{"formula": "diamond cubic elemental silicon", "sg": "Fd-3m", "case": "Hf interstitial (Hf_i), charge +1, spin 3/2, about Td symmetry, nucleus: Si with 4 Si at 2.32 to 2.46 Å and 1 Hf at 2.52 Å, 2.52 Å from the atom with the most spin, mean of 4 alike", "xc": "r2SCAN on HSE06 geometries", "net spin on the atom (in its Voronoi cell) [electrons]": 0.069}
{"formula": "4H-SiC", "sg": "P63mc", "case": "B on C's site next to B on C's site, 4H polytype, charge -1, spin 1/2, on the quasi-cubic site of C and the quasi-cubic site of C, about Cs symmetry, nucleus: Si with 3 C at 1.88 to 1.91 Å and 1 B at 1.96 Å, 1.96 Å from the atom with the most spin, mean of 2 alike", "xc": "PBEsol on HSE06 geometries", "net spin on the atom (in its Voronoi cell) [electrons]": 0.058}